Computed values

Task: estimate the r2SCAN with HSE06's shift result for non-crystalline 78Ta2O5-22Y2O3 (mol%) (remark: a learned potential made the glass).
Answer: calculated Eg (Tauc) 4.71 eV and optical constant n at 633 nm 2.138

Q: What does r2SCAN with HSE06's shift give for non-crystalline Ge50Ga15Te27Se8 (remark: a learned potential made the glass; this method failed a lab check: Tauc gap, between like materials)?
A: The calculated Eg (Tauc) is 0.530 eV.

Task: estimate the r2SCAN with HSE06's shift result for amorphous Ti60Si33Te7 oxide (remark: a learned potential made the glass).
Answer: calculated Eg (Tauc) 4.37 eV and optical constant n at 633 nm 2.005

Q: What does r2SCAN with HSE06's shift give for non-crystalline 30.2Ta2O5-28.6Al2O3-41.3TiO2 (mol%) (remark: a learned potential made the glass)?
A: The calculated Eg (Tauc) is 4.42 eV and the optical constant n at 633 nm is 2.012.

Task: estimate the r2SCAN with HSE06's shift result for non-crystalline 77.7SiO2-14.3P2O5-8ZnO (mol%) (remark: a learned potential made the glass).
Answer: calculated Eg (Tauc) 6.88 eV and optical constant n at 633 nm 1.489

Task: estimate the r2SCAN with HSE06's shift result for non-crystalline Si20In10Te70 (remark: a learned potential made the glass; this method failed a lab check: Tauc gap, between like materials).
Answer: calculated Eg (Tauc) 1.02 eV

Task: estimate the r2SCAN with HSE06's shift result for non-crystalline 60SiO2-40SrO (mol%) (remark: a learned potential made the glass).
Answer: calculated Eg (Tauc) 6.16 eV and optical constant n at 633 nm 1.616

Q: What does r2SCAN with HSE06's shift give for non-crystalline 46.2HfO2-38.2ZrO2-15.6Ta2O5 (mol%) (remark: a learned potential made the glass)?
A: The calculated Eg (Tauc) is 4.88 eV and the optical constant n at 633 nm is 2.156.

Q: What does r2SCAN with HSE06's shift give for amorphous Ge33Sb15As14Se38 (remark: a learned potential made the glass; this method failed a lab check: Tauc gap, between like materials)?
A: The calculated Eg (Tauc) is 0.730 eV.

Q: What does r2SCAN with HSE06's shift give for non-crystalline 43.9Ta2O5-30.2HfO2-25.9SiO2 (mol%) (remark: a learned potential made the glass)?
A: The calculated Eg (Tauc) is 4.84 eV and the optical constant n at 633 nm is 1.990.

Task: estimate the r2SCAN with HSE06's shift result for non-crystalline 60HfO2-21SrO-10TiO2-9ZrO2 (mol%) (remark: a learned potential made the glass).
Answer: calculated Eg (Tauc) 4.72 eV and optical constant n at 633 nm 2.028

Task: estimate the r2SCAN with HSE06's shift result for non-crystalline 60SiO2-24SrO-16CaO (mol%) (remark: a learned potential made the glass).
Answer: calculated Eg (Tauc) 6.20 eV and optical constant n at 633 nm 1.609